First-principles data

## gaseous W(CO)(NH3), name: ammine(carbonyl)tungsten
ωB97M-V//ωB97X-D3(BJ) results
remark: spin-contaminated
change in the anion's energy on relaxing from the neutral's geometry: -0.12 eV

## isolated neutral Be–Ba atom pair, lowest electronic state found, the interaction energy over the bare nuclei's repulsion
scalar-relativistic r²SCAN results
remark: not checked against measurements
screening function (0.125 Å apart): 0.393
screening function (0.15 Å apart): 0.345
screening function (0.2 Å apart): 0.269
screening function (0.25 Å apart): 0.210
screening function (0.3 Å apart): 0.167
screening function (0.35 Å apart): 0.135

## clean Ru(0001), dicarbonyl(cyclopentadienyl)(ethyl)ruthenium adsorbed on a full inhibitor layer of aniline (bound by aniline → C6H6N* + ½ H2; 1.9 per nm²), less one molecule per cell,, 1.57 nm² cell
r²SCAN+rVV10 results
shortest distance from the molecule's C to the surface's Ru: 1.92 Å
height of the precursor's Ru above the undisturbed layer's top heavy atom: 0.3 Å
net Bader charge of the adsorbed molecule: -1.03 e

## a single Ru adatom on W(110) with Mo in a quarter of its top layer
r²SCAN+rVV10 results
remark: this method missed its lab check on metal adatoms; the added element's arrangement is assumed
adsorption energy from the free atom (negative if bound): -6.671 eV

## Si-terminated bare CoSi2(111) surface (outermost trilayer Si-Co-Si), surface Si atom (bonded to 3 Co and 2 Si, and to Cl of the adsorbate; level with the adsorbate-free surface's top heavy atom) beside reacted SOCl2 (split into OS (on Co and Si) and 2 × Cl (on Co and Si)), coverage 0.91 per nm²
PBEsol ΔSCF on r²SCAN+rVV10 geometries results
remark: its lab check passed, but had no case like this; other products may be lower
core-level Si 2p3/2 binding energy (from the Fermi level, calibrated to one measured line): 99.63 eV
core-level Si 2p3/2 binding-energy shift (relative to the substrate's own line): 0.05 eV

## wurtzite GaN with B on 16.7% of the cation sites, stress-free, one quasi-random Ga40B8N48 cell
hybrid DFT (HSE06) results
remark: the same calculation in r2SCAN+rVV10 missed its lab check
optical permittivity perpendicular to c: 5.09
optical permittivity along c: 5.29

## InGaZnO4 in a low-density amorphous state at 4.75 g/cm³, O atom (neighbours Zn at 1.90 Å (which has 4 O), In at 2.03 Å (4 O), In at 2.05 Å (5 O); 2.44 Å from the defect) at an O vacancy (charge +1; the missing O was bonded to 3 In; nearest metals In at 2.2 Å, In at 2.3 Å, In at 3.0 Å, Zn at 3.2 Å and In at 3.7 Å)
LAK on r²SCAN geometries results
remark: a learned potential made the glass; this form is never the stable one in HSE06
net s spin on the atom (in its PAW sphere): 0.009 electrons
net p spin on the atom (in its PAW sphere): 0.044 electrons

## the gas-phase dissociative electron attachment e⁻ + InMe(dmae) → In(dmae) + CH3⁻, dmae: 2-dimethylaminoethoxo
r²SCAN-D4//ωB97X-D3(BJ) results
remark: not checked against measurements
thermochemical threshold energy at 0 K: 0.86 eV

## otherwise H-covered GaN(0001), reaction NH3(g) + C2H5* → NH2* + C2H6(g) (exchange with a surface group; the molecule's H atom bonds to the surface group's C atom, and the rest of the molecule stays on the surface) at a surface Ga atom, H on three top atoms in four, a neighbouring Ga bears H, 1.05 nm² cell
r²SCAN+rVV10 results
H-C distance at the transition state (a bond that the reaction forms): 1.29 Å
N-H distance at the transition state (a bond that the reaction breaks): 1.60 Å
Ga-C distance at the transition state (a bond that the reaction breaks): 2.36 Å
lower bound on the transition state's imaginary frequency: 1027 cm-1

## clean (100) surface of TiN, reaction [C5H7O2]* + RuCp2 → C5H5* + [C5H7O2]Ru(C5H5)* (RuCp2 = bis(cyclopentadienyl)ruthenium) at a full inhibitor layer of acetylacetone (enol) (bound by Hacac → C5H7O2* + ½ H2; 3.4 per nm²), less one molecule per cell,, 1.78 nm² cell, gas at 10 Pa
transition-state theory on r²SCAN+rVV10 results
remark: not checked against measurements; from a constrained structure, not a true saddle; with estimated vibrations
log10 of the prefactor of the reaction from the adsorbed state in s⁻¹ (250 °C): 12.8
log10 of the rate constant of the reaction from the adsorbed state in s⁻¹ (250 °C): -35.3

## amorphous mixed oxide of indium, gallium and zinc in the atomic proportions 3:1:2, O atom (bonded to 2 In, 1 Ga and 1 Zn; to 2 In and 1 Ga without the defect; 3.72 Å from the defect) at interstitial H (charge +1; as a hydroxyl; nearest metals Zn at 2.3 Å, Zn at 2.3 Å, Zn at 2.5 Å, In at 2.6 Å and In at 2.7 Å)
DFT (r2SCAN) results
remark: such values missed their lab check; a learned potential made the glass
quadrupole coupling C_Q of ¹⁷O: 3.56 MHz
field-gradient asymmetry η: 0.60

## gas-phase dissociation Ru(C6H6)(cod)⁻ → Ru(cod)⁻ + C6H6, cod: 1,5-cyclooctadiene
ωB97M-V//ωB97X-D3(BJ) results
remark: not checked against measurements; the ion is at best metastable
dissociation energy at 0 K: 2.00 eV

## HfSiO4 on (001)-oriented Si, O atom (bonded to 1 Si at 1.61 Å and 1 Hf at 1.93 Å with an angle of 169°; 0.7 Å into the amorphous HfSiO4 from the interface) in a stack
PBEsol ΔSCF on HSE06 geometries results
remark: atoms' shifts narrowly missed their lab check; one small model of the interface
core-level O 1s binding-energy shift (relative to the mean line inside the amorphous HfSiO4): -0.76 eV
initial-state part of the O 1s shift (relative to the mean line inside the amorphous HfSiO4): -0.21 eV
final-state (screening) part of the O 1s shift (relative to the mean line inside the amorphous HfSiO4): -0.55 eV

## clean Co(0001), N atom (in C6H6N; bonded to H and C, and to 2 Co of the surface) of the adsorbed product of the step aniline → NHPh* + H* (aniline dissociates at a bond to H), coverage 1.19 per nm²
PBEsol ΔSCF on r²SCAN+rVV10 geometries results
remark: not checked against measurements; the product may have lower forms
core-level N 1s binding-energy shift (relative to N bonded to 2 H and C in gaseous aniline, after adding the adsorbate-free surface's work function): -1.93 eV

## gaseous InH2Et, name: ethyldihydridoindium
ωB97X-D3(BJ) results
In-H distance (center to ligand): 1.727 Å
In-C distance (center to ligand): 2.152 Å
smallest C-In-H angle: 119 degrees
largest C-In-H angle: 121 degrees
H-In-H angle: 119 degrees

## C in place of one Si atom in the top plane of the Si-terminated NbSi2(10-12) surface, C relaxes off the site
BEEF-vdW on rescaled rev-vdW-DF2 geometries results
remark: the same calculation in rev-vdW-DF2 missed its lab check on pure metals
substitution energy (C taken from gaseous CH4 minus 2 H2, Si returned to solid Si): 3.03 eV
segregation energy (from the like site 4.1 Å deep, negative if this site is favored): -1.34 eV

## amorphous In-Ga-Zn oxide (In:Ga:Zn = 1:1:2), O atom (bonded to 1 Ga and 2 Zn; 1.95 Å from the defect) at interstitial H (charge +1; as a hydroxyl; nearest metals Zn at 2.2 Å, Zn at 2.5 Å, Zn at 2.5 Å, In at 2.7 Å and Zn at 3.1 Å)
HSE06 on r²SCAN geometries results
remark: such values missed their lab check; a learned potential made the glass
quadrupole coupling C_Q of ¹⁷O: 4.14 MHz

## Mo-doped Σ11 (113)[1-10] symmetric tilt grain boundary in fcc Cu, one solute atom per 0.85 nm²
DFT-PBEsol results
remark: only its sign in r2SCAN was checked against measurements
Rice-Wang change in the work of separation per solute atom (negative if embrittling) (solute at its most stable site on either fracture surface): -0.01 eV

## β-Si3N4(0001) (NH2: 6.0 nm⁻², NH: 6.0 nm⁻²), band of the antisymmetric N-H stretch of weakly hydrogen-bonded NH2 bonded to Si (3 modes per cell) at the reacting site before the step N-H* + Si(nPr)Cl3 → N-Si(nPr)Cl2* + HCl, 1.5 nm² cell
rev-vdW-DF2 results
mean length of the stretching bonds: 1.021 Å

## amorphous Ga-Zn-O with Ga:Zn = 5:1, O atom (neighbours Ga at 1.85 Å (which has 4 O), Zn at 1.88 Å (4 O), Zn at 1.91 Å (5 O); 5.19 Å from the defect) at an O vacancy holding one H (charge 0; as H on metal; the missing O was bonded to 3 Ga; nearest metals Ga at 1.8 Å, Ga at 1.9 Å, Ga at 2.3 Å, Ga at 2.9 Å and Ga at 3.3 Å)
DFT (r2SCAN) results
remark: a learned potential made the glass; this form is never the stable one in HSE06
net s spin on the atom (in its PAW sphere): 0.008 electrons
net p spin on the atom (in its PAW sphere): 0.074 electrons

## H interstitial in amorphous In-Ga-O (In:Ga = 2:1), 180-atom sample no. 3
HSE06 (relaxed in HSE06) + transition-state theory with r²SCAN prefactors results
remark: a learned potential made the glass; the activation energy is too high, to judge by measurements
activation energy of the defect's diffusivity (charge +1, 100 to 400 °C): 1.45 eV
log10 of the diffusivity's Arrhenius prefactor in cm²/s (charge +1, 100 to 400 °C): -0.9

## extra Si atom adsorbed on the terminating Si layer of MnP-type NiSi(101), top atoms shifted to the lowest form found in the cut's own cell
DFT-PBEsol results
remark: the same calculation in r2SCAN missed its lab check on pure metals' adatoms; this form of the face wouldn't be stable in equilibrium
migration barrier (along [010]): 0.01 eV

## PdBi in Cmc21, r2SCAN structure, axes b < a < c
LAK results
mean Fermi velocity: 7.57 ×10⁵ m/s

## *SiBrI → *SiBr + *I on t-MoSi2(112) (tetragonal phase, Si-terminated)
harmonic transition-state theory on rev-vdW-DF2 results
remark: this method missed its lab check on barriers
log10 of the forward rate constant in s⁻¹ (200 °C): 11.7
log10 of the forward rate constant in s⁻¹ (300 °C): 11.8
log10 of the forward rate constant in s⁻¹ (400 °C): 11.9